DFT results

compound & case & theory & remark & result \\
\hline
O3≡Si• dangling bond near the SiO$_{2}$/Si(110) interface & 4.3 Å deep in amorphous SiO$_{2}$ measured from interface 2, Fermi level at the VBM of Si, H$_{2}$ molecules as reservoir & HSE06 hybrid DFT & one site in one model; not checked against measurements & formation energy relative to the H-passivated site (q = +1) 1.14 eV; formation energy relative to the H-passivated site (q = 0) 1.98 eV; formation energy relative to the H-passivated site (q = -1) 3.99 eV \\
bare TiN(100) & reaction Ru(tmm)(CO)3 → Ru(tmm)(CO)2* + CO* (Ru(tmm)(CO)3 = tricarbonyl(trimethylenemethane)ruthenium) at a full inhibitor layer of hexafluoroacetylacetone (enol) (bound by Hhfac → C5HO2F6* + ½ H2; 2.8 per nm²), less one molecule per cell,, 1.78 nm² cell, gas at 10 Pa & transition-state theory on optB88-vdW//r²SCAN+rVV10 & not checked against measurements; its electronic state is in doubt; the inhibitors move aside, over an unknown barrier; with estimated vibrations & Arrhenius activation energy referenced to the adsorbed state at 250 °C 1.39 eV; log10(k/s⁻¹) from the adsorbed state at 250 °C -2.1; log10(k$_{rev}$/s⁻¹) at 250 °C 8.0; log10 of the forward rate per site in s⁻¹ at 250 °C, ignoring the reverse reaction -8.9 \\